Simulation summary

| Formula | Space group | Theory | Valence spin splitting [meV] | Valence spin splitting coefficient α [eV Å] | Conduction spin splitting [meV] | Conduction spin splitting coefficient α [eV Å] |
|---|---|---|---|---|---|---|
| clinopyroxene MgGeO3 | C2/c | r2SCAN + spin-orbit coupling | 0.00 | 0.00 | 0.00 | 0.00 |
| MgZnIn₂F₆ | Fm-3m | r2SCAN + spin-orbit coupling | 0.00 | 0.00 | 0.00 | 0.00 |